DFT results

formula, case, theory, remark, result
clean tungsten (110) surface, "reaction C8H18O3P* + H2O → OctPO3H2 + OH* at a full inhibitor layer of octylphosphonic acid (bound by OctPO3H2 → PC8H18O3* + ½ H2; 5.4 per nm²), 1.48 nm² supercell", optB88-vdW//r²SCAN+rVV10, r2SCAN+rVV10 missed its lab check on layers' densities and losses, "barrier height measured from the adsorbed state 0.50 eV; saddle-point energy relative to the isolated reactants 0.06 eV; reaction energy with the products still adsorbed, referenced to the separated reactants -0.05 eV; E(separated products) − E(separated reactants) 2.57 eV; ΔE_des (gaseous product) 2.62 eV"
bare TiN(100) surface, "RuO4 adsorbed on a full inhibitor layer of acetic acid (bound by AcOH → C2H3O2* + ½ H2; 5.6 per nm²), less one molecule per cell,, 1.78 nm² supercell", r²SCAN+rVV10, its electronic state is in doubt, minimum interatomic distance between O of the adsorbed molecule and Ti of the substrate surface 1.76 Å; height of the precursor Ru atom above the topmost heavy atom of the undisturbed layer -0.7 Å; adsorbate net charge from Bader analysis -1.59 e
clean molybdenum (110) surface, "diethylzinc adsorbed on a full inhibitor layer of butanethiol (bound by BuSH → C4H9S* + ½ H2; 5.9 per nm²), less one molecule per cell,, 1.54 nm² supercell", transition-state theory on optB88-vdW//r²SCAN+rVV10, not checked against measurements; with estimated vibrations, "log10[k_des,mol (s⁻¹)] at 150 °C 11.8; log10[k_des,mol (s⁻¹)] at 250 °C 12.8"
"θ-TaN(0001), with a full layer of NH in the places of the next N", "bis(ethylcyclopentadienyl)ruthenium adsorbed, 0.89 nm² supercell", r²SCAN+rVV10, a structure isn't fully relaxed; crowded by its periodic images, shortest H(molecule)–H(surface) distance 1.92 Å; adsorbate net charge from Bader analysis -0.01 e
clean ruthenium (0001) surface, "HfCl4 adsorbed on a full inhibitor layer of 1-hexene (bound by BuCHCH2 → C6H11* + ½ H2; 4.4 per nm²), less one molecule per cell,, in-plane cell area 1.57 nm², pressure of the gas 10 Pa", transition-state theory on optB88-vdW//r²SCAN+rVV10, not checked against measurements; it binds more strongly between the inhibitors; rates may be too high at low temperature; with estimated vibrations, "log₁₀ of the equilibrium fractional surface coverage of the undissociated molecule at 250 °C, reactions excluded -4.7"
amorphous HfO2 film surface with an areal OH density of 6.7/nm², "tris(methylcyclopentadienyl)yttrium adsorbed, in-plane cell area 1.19 nm², pressure of the gas 10 Pa", transition-state theory on optB88-vdW//r²SCAN+rVV10, not checked against measurements; crowded by its periodic images; one patch of a glass that a learned potential made, "log₁₀ of the equilibrium fractional surface coverage of the undissociated molecule at 250 °C, reactions excluded -0.9"
amorphous SiO2 with 4.1 OH per nm², "reaction Ru(tmm)(CO)3 → Ru(tmm)(CO)2* + CO (Ru(tmm)(CO)3 = tricarbonyl(trimethylenemethane)ruthenium) at a full inhibitor layer of octylphosphonic acid (bound by OctPO3H2 + OH* → PC8H18O3* + H2O; 4.1 per nm²), less one molecule per cell,, 1.45 nm² cell", rev-vdW-DF2//r²SCAN+rVV10, not checked against measurements; one patch of a glass that a learned potential made; the reference layer relaxed to a lower form; the slab has a lower form, "reaction energy with the products still adsorbed, referenced to the separated reactants 1.81 eV"
clean copper (111) surface, "reaction [C6H5FN]* + HfCl4 → Cl* + [C6H5FN]HfCl3 at a full inhibitor layer of FC6H4NH2 (bound by FC6H4NH2 → C6H5NF* + ½ H2; 5.4 per nm²), less one molecule per cell,, in-plane cell area 1.48 nm², pressure of the gas 10 Pa", transition-state theory on rev-vdW-DF2//r²SCAN+rVV10, "not checked against measurements; a lower path may exist; from a constrained structure, not a true saddle; the separated products may be too high; the top may be a constrained point on the way into the layer; with estimated vibrations", "log10(net TOF / s⁻¹) at 150 °C, without competing reactions -14.6; log10(net TOF / s⁻¹) at 250 °C, without competing reactions -11.7; log10(net TOF / s⁻¹) at 350 °C, without competing reactions -9.7"